DFT results

* reaction [La(NO3)(H2O)7]²⁺ ⇌ [La(NO3)(OH)(H2O)6]⁺ + H⁺ in aqueous solution, ligand, in any protonation state: nitrate: ωB97M-V/C-PCM//B3LYP-D4 with no outer waters and a literature proton hydration energy (remark: the same calculation in ωB97M-V/SMD missed its lab check) acid dissociation constant (pKa) at 25 °C 4.9
* amorphous In-Ga-Zn oxide (In:Ga:Zn = 3:1:1), random atom, defect-free: r2SCAN ΔSCF (remark: not checked against measurements; a learned potential made the glass) lowest Zn 2p core-level shift among 16 sites, relative to the mean Zn 2p binding energy of the defect-free film -0.31 eV, Zn 2p core-level shift (CLS) from the mean Zn 2p BE of the defect-free film, maximum across 16 sites 0.85 eV, site-to-site variation (1σ) in the Zn 2p core-level shift across 16 sites 0.32 eV, average Zn 2p chemical shift for zinc bonded to 4 O (9 sites, relative to the mean zinc binding energy in the defect-free film) 0.02 eV, average Zn 2p chemical shift for zinc bonded to 5 O (5 sites, relative to the mean zinc binding energy in the defect-free film) -0.01 eV
* OH/H-terminated Ge(100)-(2×1) (one of each per dimer, all OH on the same side of the dimer row), Si atom (in HISi; bonded to H and I, and to 2 O of the surface) of reacted SiH2I2 (split into H3IO2Si (with H2O2 from the slab, with no bond to the surface), H (on Ge) and I (on Ge)), surface coverage 0.78 nm⁻²: r2SCAN+rVV10 (remark: other products may be lower) Si-H bond distance 1.48 Å, Si-I bond distance 2.47 Å, shortest Si–O bond length to the surface 1.62 Å, distance from Si to the farthest surface O atom bonded to it 1.63 Å, Δz above the uppermost heavy atom of the adsorbate-free surface 1.1 Å
* Al-doped InP (F-43m, 6.1×10²⁰ cm⁻³, 3.12% of In sites substituted), periodic dopant array, charge state q = 0, cell fixed to the undoped r2SCAN+rVV10 lattice, no SOC: r2SCAN (remark: not checked against measurements) conduction-band velocity normalised to the undoped value, after correction for supercell folding, at the energy to which one electron per dopant would fill the band 0.99, unfolded conduction band (CB) weight at the Fermi level for an electron density equal to the dopant density 99 %, fraction of conduction-band weight on aluminum at the level one electron per dopant would fill to 0.8 %, fraction of the conduction band on the replaced host atom prior to doping, at the filling level for one electron per dopant 1.9 %